[DFT (r2SCAN)] In3Ga2AsSb4 in Imm2: formation energy per atom = -0.24 eV atom⁻¹
[PET-OMat-S (machine-learned potential)] InGa3AsSb3 in Amm2: formation energy per atom = -0.16 eV atom⁻¹
[TPSS] Bi2RuCoO6 in C2/m, no. 12 (remark: doubtful: it includes the strain energy of another functional's geometry): formation energy per atom = -0.94 eV atom⁻¹
[WC] HgMgSeTe in P-4m2 (remark: doubtful: it includes the strain energy of another functional's geometry): formation energy per atom = -0.59 eV atom⁻¹
[DFT (r2SCAN)] CaTl2Bi2 in P63/mmc, no. 194: formation energy per atom = -0.27 eV atom⁻¹
[DFT (LDA)] ordered Ba0.5Sr0.5AgP0.5Sb0.5 in Imm2, no. 44 (remark: doubtful: it includes the strain energy of another functional's geometry): formation energy per atom = -0.77 eV atom⁻¹
[hybrid DFT (HSE06)] Rb2CdGe in Cmcm, no. 63: formation energy per atom = -0.11 eV atom⁻¹
[r2SCAN+D3(BJ)-ATM] CaMgV2O7 in C2, no. 5: formation energy per atom = -2.90 eV atom⁻¹
[MACE-MPA-0 (machine-learned potential)] Ba2TaSnO6 in P4/mmm: formation energy per atom = -2.70 eV atom⁻¹
[hybrid DFT (HSE06)] ordered Zn0.75Hg0.25S0.75Se0.25 in Amm2, no. 38: formation energy per atom = -0.73 eV atom⁻¹
[vdW-DF2] Rh2Ni in P-3m1 (remark: doubtful: it includes the strain energy of another functional's geometry): formation energy per atom = 0.21 eV atom⁻¹
[PET-OMat-S (machine-learned potential)] AgIr2Cu21 in P2/m, no. 10: formation energy per atom = 0.06 eV atom⁻¹